{"compound": "Ba₃Ti₂MoO₉", "space_group": "P-3m1", "method": "PBEsol+DMFT", "largest lasting moment of a d shell in the paramagnet [μB]": 1.489, "largest instantaneous moment of a d shell [μB]": 2.038}
{"compound": "GaAl₂C", "space_group": "P6₃/mmc", "system": "(10-10) surface plane, 5.3 Å film", "method": "GGA-PBEsol", "density of states within about 0.2 eV of the Fermi level [states/eV per atom]": 0.368}
{"compound": "Pb₃TeO₄I₂", "space_group": "Amm2", "method": "HISS+SOC", "remark": "doubtful", "hole mass (harmonic mean over directions) [m_e]": 0.819}
{"compound": "La₃GaO₆", "space_group": "Cmc2₁", "system": "substitutional S impurity at the O site (site 1 of 4), 1 in 24", "method": "r²SCAN", "substitution energy [eV]": 2.74}
{"compound": "LaAu5Ga2Sn", "space_group": "P4/mmm", "method": "r2SCAN+SOC", "density of states within about 0.4 eV of the Fermi level [states/eV per atom]": 0.383}
{"compound": "TaW₂MoS₈", "space_group": "Cm", "system": "neutral S-site vacancy (site 4 of 8), 24-atom cell, from the pure elements", "method": "HSE06+D3(BJ)", "remark": "doubtful: it includes the strain energy of another functional's geometry", "defect formation energy [eV]": 3.86}
{"compound": "ZnInGa", "space_group": "C2/m", "system": "(001) surface plane, 11.9 Å film", "method": "HSE", "work function [eV]": 4.05}
{"compound": "Zr₂Ti₂GeSi", "space_group": "P4mm", "system": "substitutional Ga impurity at the Si site, 1 in 4", "method": "SOGGA", "density of states within about 0.4 eV of the Fermi level [states/eV per atom]": 0.856}